{"compound": "MgNi6P4", "space_group": "P-6m2", "method": "DFT-r2SCAN", "real relative permittivity (n² − k²) at 633 nm": -0.67, "imaginary part of the dielectric constant at a wavelength of 633 nm": 13}
{"compound": "Ca3C3Se", "space_group": "P1, triclinic", "method": "DFT-r2SCAN", "single-crystal elastic constant C44 [GPa]": 64.8, "single-crystal elastic constant C55 [GPa]": 28.1, "single-crystal elastic constant C66 [GPa]": 7.6, "single-crystal elastic constant C14 [GPa]": 0.4, "single-crystal elastic constant C15 [GPa]": -9.7, "single-crystal elastic constant C16 [GPa]": -10.8}
{"compound": "GaAlVF6", "space_group": "P312, trigonal", "method": "r2SCAN+U", "dE_g/dP [meV/GPa]": 154, "calculated hydrostatic deformation potential of the gap (dE_g/dlnV) [eV]": -5.71, "calculated rate of change of the minimum vertical gap with the natural logarithm of volume [eV]": -5.82, "relative change in magnetic moment per unit volumetric strain, (dM/M)/(dV/V)": 0.00, "B [GPa]": 37.2}
{"compound": "Zr3P2", "space_group": "Pnma", "method": "DFT-r2SCAN", "average Zr Bader charge [e]": 1.28, "average P Bader charge [e]": -1.92}
{"compound": "disilver dimolybdate", "space_group": "C2/m, monoclinic", "method": "r2SCAN shifted to the HSE06 gap", "long-wavelength refractive index": 2.16, "optical permittivity ε_opt": 4.66, "optical constant n at 589 nm": 2.27, "optical anisotropy Δn in the long-wavelength limit": 0.236, "optical anisotropy Δn (589 nm)": 0.282, "Abbe number Vd": 12}
{"compound": "CH3EuO7S", "space_group": "P41", "method": "r2SCAN+rVV10", "electron density-of-states effective mass [m0]": 18, "CB effective density of states at room temperature [cm^-3]": 1.9e+21, "spacing of the two lowest conduction bands in the spin channel of the CBM [eV]": 0.00, "ΔE from CBM to opposite-spin CBM [eV]": 3.92, "hole mass [m0]": 34, "mdh* [m0]": 16}
{"compound": "La5Ag3", "space_group": "P63/mcm", "method": "DFT-r2SCAN", "NN La–Ag separation [Å]": 3.17}
{"compound": "PbBiO2Br", "space_group": "Cmcm", "method": "DFT-r2SCAN", "Vzz at the O nucleus [×10²¹ V/m²]": -3.26, "oxygen electric field gradient (EFG) asymmetry parameter": 0.93, "O NQCC (absolute value) [MHz]": 2.02, "highest-frequency O NQR line [MHz]": 0.540, "Vzz at the Br nucleus [×10²¹ V/m²]": 2.73, "bromine electric field gradient (EFG) asymmetry parameter": 0.01}
{"compound": "Y3PdZn3Ge2", "space_group": "P-62m", "method": "DFT-r2SCAN", "σ_abs/V for a small spherical nanoparticle in water at λ = 400–700 nm [μm²/μm³]": 12, "σ_abs/V for a small spherical nanoparticle in water at λ = 700–1350 nm [μm²/μm³]": 5.3}
{"compound": "melilite-type Pr2Be2GeO7", "method": "DFT-r2SCAN", "occupation n_5d per Pr atom": 1.1, "occupied Pr 5d band centre relative to the VBM [eV]": -2.19, "occupation n_4s per Ge atom": 0.6, "occupied Ge 4s band centre relative to the VBM [eV]": -7.19, "occupation n_4p per Ge atom": 1.0, "occupied Ge 4p band centre relative to the VBM [eV]": -4.26}
{"compound": "VPd6Au", "space_group": "P4/mmm, tetragonal", "method": "DFT-r2SCAN", "dNN(Pd–Pd) [Å]": 2.70, "NN V–Pd separation [Å]": 2.70, "NN Pd–Au separation [Å]": 2.76}
{"compound": "tin(II) oxide carbodiimide", "space_group": "Pccn, orthorhombic", "method": "DFT-r2SCAN", "O NQCC (absolute value) [MHz]": 1.25, "highest-frequency O NQR line [MHz]": 0.336, "Vzz at the N nucleus [×10²¹ V/m²]": -2.80, "nitrogen electric field gradient (EFG) asymmetry parameter": 0.39, "N NQCC (absolute value) [MHz]": 1.38, "highest-frequency N NQR line [MHz]": 1.17}
{"compound": "Ag3ThI2Cl6", "space_group": "C2/m, monoclinic", "method": "r2SCAN+rVV10", "m(I) [μ_B]": 0.07}
{"compound": "Zr10In3Bi3", "space_group": "P-62m, hexagonal", "method": "DFT-r2SCAN", "plasma frequency ωp [eV]": 2.29, "Fermi velocity vF (rms) [×10⁵ m/s]": 3.01, "interconnect figure of merit ρλ [×10⁻¹⁶ Ω m²]": 30.5, "smallest principal plasma frequency [eV]": 1.93, "largest principal plasma frequency [eV]": 2.89, "figure of merit ρλ along the optimal transport axis [×10⁻¹⁶ Ω m²]": 21.6}
{"compound": "Rb2Pt3ZrS6", "space_group": "Fmmm, orthorhombic", "method": "DFT-r2SCAN", "volume [Å³/atom]": 25}
{"compound": "Cu4HfTe4", "space_group": "I-42m, tetragonal", "method": "r2SCAN+rVV10", "calculated lowest direct energy gap with spin–orbit effects [eV]": 1.54}
{"compound": "Sc6CP2Se3", "space_group": "C2/m", "method": "DFT-r2SCAN", "σ_abs/V for a small spherical nanoparticle in water at λ = 400–700 nm [μm²/μm³]": 9.8, "σ_abs/V for a small spherical nanoparticle in water at λ = 700–1350 nm [μm²/μm³]": 11}
{"compound": "Mg8Au", "space_group": "I4/mmm, tetragonal", "method": "DFT-r2SCAN", "average Mg Bader charge [e]": 0.53, "average Au Bader charge [e]": -4.27}
{"compound": "CaZr(AsO4)2", "space_group": "I-4m2, tetragonal", "method": "DFT-r2SCAN", "occupation n_4d per Zr atom": 1.7, "occupied Zr 4d band centre relative to the VBM [eV]": -3.24, "occupation n_4s per As atom": 0.5, "occupied As 4s band centre relative to the VBM [eV]": -8.05, "occupation n_4p per As atom": 1.2, "occupied As 4p band centre relative to the VBM [eV]": -4.51}
{"compound": "Cs5RbAu6", "space_group": "Immm, orthorhombic", "method": "DFT-r2SCAN", "occupation n_5p per Cs atom": 6.0, "occupied Cs 5p band centre relative to the VBM [eV]": -8.75, "occupation n_4p per Rb atom": 6.0, "occupied Rb 4p band centre relative to the VBM [eV]": -11.31, "occupation n_5d per Au atom": 9.9, "occupied Au 5d band centre relative to the VBM [eV]": -2.34}
{"compound": "MnTi2NbO8", "space_group": "Cmmm", "method": "r2SCAN+U", "magnetization M [μB/atom]": 0.0}
{"compound": "Cs2RbMgF5", "space_group": "Immm, orthorhombic", "method": "r2SCAN + SOC", "magnitude of the valence-band spin splitting [meV]": 0.00, "spin-splitting parameter α of the valence band [eV Å]": 0.00, "spin splitting of the conduction band [meV]": 0.00, "k-linear conduction-band spin-splitting coefficient [eV Å]": 0.00}
{"compound": "CaHI", "space_group": "P4/nmm", "method": "r2SCAN+rVV10", "dE_g/dP [meV/GPa]": -179, "calculated hydrostatic deformation potential of the gap (dE_g/dlnV) [eV]": 3.76, "calculated rate of change of the minimum vertical gap with the natural logarithm of volume [eV]": 3.57, "B [GPa]": 21.0}
{"compound": "YWFe6Co5", "space_group": "Imm2, orthorhombic", "method": "r2SCAN + SOC", "magneto-crystalline anisotropy energy density K_MCA [MJ/m³]": 0.89, "magneto-crystalline anisotropy energy E_MCA [meV per magnetic atom]": 0.086, "magnetic anisotropy field HK [T]": 1.4, "dimensionless magnetic hardness (κ)": 0.66, "theoretical maximum energy product [kJ/m³]": 512, "spin magnetization [T]": 1.60}